First-principles data

PBE+D3(BJ) gives a sheet of LaLuGeI2 (two layers, turned 180°, I over Lu) (remark: doubtful) an ionization potential (IP) of 4.36 eV. HSE06@PBE predicts that a sheet of GeBi2Te4 (two layers, parallel, Te over Bi) has an ionization potential (IP) of 5.10 eV. PBE+D3(BJ) gives an ultrathin sheet of VAsBr (remark: doubtful) an ionization potential (IP) of 4.07 eV. PBE+D3(BJ) predicts that a sheet of Bi2SSe2 has an ionization potential (IP) of 5.97 eV. hybrid DFT (HSE06) predicts that an ultrathin sheet of SnS2 (2L, parallel orientation, S eclipsing S) has an ionization potential (IP) of 7.34 eV. HSE03 gives an ultrathin sheet of SnSiCS (two monolayers stacked with a 180° twist, tin above tin) (remark: doubtful) an ionization potential (IP) of 3.59 eV. DFT-LDA predicts that an ultrathin sheet of InSe (bilayer, one layer rotated by 180°, Se at the hollow site) has an ionization potential (IP) of 5.72 eV. PBEsol+D3(BJ) gives an ultrathin sheet of CaCl2 (2L, parallel orientation, Cl eclipsing Cl) an ionization potential (IP) of 8.04 eV. rev-vdW-DF2 predicts that an ultrathin sheet of WS2 (parallel bilayer, S-on-W stacking) (remark: doubtful) has an ionization potential (IP) of 5.57 eV. hybrid DFT (HSE06) predicts that an ultrathin sheet of LuTlPI (parallel bilayer, Tl-on-Lu stacking) (remark: doubtful: the run may have ended in a false, metastable or unconverged electronic or spin state) has an ionization potential (IP) of 6.08 eV. r2SCAN+D3(BJ) gives a sheet of PbHgTe2 (two layers, parallel, Te over Hg) (remark: doubtful) an ionization potential (IP) of 5.36 eV. DFT-LDA predicts that an ultrathin sheet of WTe2 (parallel-stacked bilayer with Te in the hollow position) (remark: doubtful) has an ionization potential (IP) of 4.91 eV.